Simulation summary

Zn16CoY2 (space group R3m) was studied in DFT (r2SCAN), where its Bader volume averaged over Y sites equals 16.3 Å^3, its Bader volume averaged over Co sites equals 14.5 Å^3 and its Bader volume averaged over Zn sites equals 15.2 Å^3.
Within G0W0@r²SCAN, plus r²SCAN's shift by spin-orbit coupling, Cu2Cs3I5 (space group Pnma) (on the r2SCAN+rVV10 structure) is found to have a calculated minimum direct energy gap of 4.52 eV. Measurements on it find a band gap of 3.8 eV (single crystal).
Mg2ZnSeS2 (space group Cmc21) was studied in DFT (r2SCAN) (remark: signs depend on the cell's orientation), where its electro-optic tensor element r33 equals -0.18 pm/V.
Within r²SCAN+SOC, Al3CoMn2 (space group P4/mmm) is found to have an anisotropy constant K of 0.046 MJ/m³ and a magnetocrystalline anisotropy energy of 0.011 meV per magnetic atom.
La2Cu3AuAs4 (space group P-4m2) was studied in DFT (r2SCAN), where its size of the Au NMR quadrupolar coupling C_Q equals 38.6 MHz and its highest-frequency Au NQR line equals 19.3 MHz.
Within DFT (r2SCAN), CsK3Au2H6 (space group P-3m1) is found to have an electric field gradient (EFG) V_zz at gold nuclei of 102 ×10²¹ V/m² and a η_Q(Au) of 0.00.
Within r²SCAN with HSE06 band edges, Sb substituting for Ge (Sb_Ge) in pseudowollastonite-type barium metagermanate (space group C2/c) (site 8f at 0.12 0.46 0.25) is found to have a classical NMP hole-capture barrier (initial charge state 0) of 0.27 eV.
Within r²SCAN+U+rVV10 shifted to the HSE06 gap, FeO3 (space group C2/m) is found to have an energy at which direct absorption first reaches 1 per micrometre of 2.87 eV, a calculated energy difference ΔE (absorption onset minus band gap) of 0.15 eV, an energy at which direct absorption first reaches 10 per micrometre of 3.05 eV, a direct absorption coefficient at 589 nm of 0.00 per μm and an ideal solar cell efficiency η (thickness L = 0.5 μm, direct absorption) of 5.7 %.
Electrons as charge carriers in Cu2YLaO2S2 (space group P4mm) was studied in HSE06+SOC, where its max. power factor/τ (T = 300 K) equals 3.4 ×10¹⁰ W/(m K² s) and its max. power factor/τ (T = 600 K) equals 13 ×10¹⁰ W/(m K² s).
Within r²SCAN+rVV10, HfRb5S4 (space group Pmmn) is found to have an atomic volume of 39 Å³/atom.
Au2BaGeTe2S2 (space group C2) was studied in hybrid DFT (HSE06), where its calculated E_g^dir (with SOC) equals 1.26 eV.
Fe on Ca's site in SrCa5O6 (space group C2/m) (site 4h at 0 0.17 0.5) was studied in r²SCAN with HSE06 band edges, where its (2+/3+) level relative to the valence band maximum equals 0.25 eV.
Within r²SCAN with HSE06 band edges, an O-on-N antisite defect (O_N) in AlZnON (space group Pmc21) is found to have a (0/+) level relative to the valence band maximum of 3.40 eV and a (0/+) level's depth below the conduction band minimum of 0.05 eV.
the monoclinic Te2O5 (001)/cubic BP (110) heterojunction was studied in r²SCAN+rVV10 with HSE06 band edges, where its E_v(film) - E_v(substrate) equals -2.32 eV and its E_c(film) - E_c(substrate) equals -0.94 eV.
Within DFT (r2SCAN), AuPdNb (space group Pnma) is found to have an electric field gradient (EFG) V_zz at gold nuclei of -3.04 ×10²¹ V/m², a η_Q(Au) of 0.76, a size of the Au NMR quadrupolar coupling C_Q of 40.2 MHz and a highest-frequency Au NQR line of 21.9 MHz.
Electrons in SnAs4Se7 (space group P-3m1) was studied in HSE06+SOC, where its max. power factor/τ (T = 900 K) equals 51 ×10¹⁰ W/(m K² s).